C10H16N2O7 (P1) was studied in r2SCAN+rVV10 shifted to the HSE06 gap, where its refractive index at 589 nm (nearly perpendicular to the bc plane) equals 1.55, its refractive index at 589 nm (at 56° from b) equals 1.71 and its refractive index at 589 nm (at 29° from c) equals 1.76.

Within r2SCAN, WRhPt2 (Pmmn) is found to have a states at the Fermi level per eV per atom of its element (W 5d) of 0.75, a states at the Fermi level per eV per atom of its element (Rh 4d) of 0.81 and a states at the Fermi level per eV per atom of its element (Pt 5d) of 0.35.

Within r2SCAN+rVV10, RbCaBr3 (Pnma) is found to have a distance to the next valence band of 0.00 eV.

Cs2Cd2Se2S (C2/m) was studied in r2SCAN+rVV10, where its nearest neighbours (Cd–S) equals 2.47 Å, its nearest neighbours (Cd–Se) equals 2.69 Å and its nearest neighbours (Cs–S) equals 3.38 Å.

CdTi(PO4)2 (C2/m) was studied in r2SCAN, where its mean Bader basin volume (Cd) equals 15.0 Å³, its mean Bader basin volume (Ti) equals 6.8 Å³, its mean Bader basin volume (P) equals 2.8 Å³ and its mean Bader basin volume (O) equals 14.7 Å³.

Within r2SCAN, Sc3MgNi (P21/m) is found to have a net moment of 0.00 μB/atom.

Within r2SCAN, Mg2ZrIr3 (Cmmm) is found to have a plasma frequency of 5.47 eV, a rms Fermi velocity of 8.45 ×10⁵ m/s, a resistivity times mean free path of 14.4 ×10⁻¹⁶ Ω m², a lowest plasma frequency of 5.39 eV, a highest plasma frequency of 5.57 eV and a resistivity times mean free path along best axis of 14.1 ×10⁻¹⁶ Ω m².

NbNi5Ga4 (P4/mmm) was studied in r2SCAN, where its volume equals 12.3 Å³/atom.

Sc4Bi3Se (Cmmm) was studied in r2SCAN+rVV10, where its permittivity at 633 nm (ε1) equals 7.9 and its permittivity at 633 nm (ε2) equals 13.

Within r2SCAN, Ba4Ag3Ga (Pmm2) is found to have a field gradient Vzz (Ga) of 3.14 ×10²¹ V/m², a field gradient's asymmetry (Ga) of 0.97, a quadrupole coupling size (Ga) of 13.0 MHz and a highest NQR line (Ga) of 7.44 MHz.

Within r2SCAN, Mg2NiCr3S8 (R-3m) is found to have a volume of 18.5 Å³/atom.

Within r2SCAN, HfZr2Zn6 (P6/mmm) is found to have an energy of formation of -0.33 eV/atom.

BaPdThSe3 (Cmcm) was studied in r2SCAN+rVV10, where its calculated least direct gap equals 1.05 eV and its calculated band gap with spin-orbit coupling equals 1.01 eV.

Cu2Cr3HfSe8 (R-3m) was studied in r2SCAN+SOC, where its magnetic anisotropy constant equals -0.12 MJ/m³, its magnetic anisotropy energy equals -0.075 meV per magnetic atom and its spin magnetisation equals 0.34 T.

CaLa2BiO6 (R3) was studied in r2SCAN, where its largest spin moment within a sphere equals 0.17 μB.

Within r2SCAN, BaLa3In2 (Pm) is found to have an elastic constant (C11) of 44.6 GPa, an elastic constant (C12) of 20.9 GPa, an elastic constant (C13) of 18.1 GPa, an elastic constant (C22) of 60.7 GPa, an elastic constant (C23) of 32.9 GPa and an elastic constant (C33) of 55.0 GPa.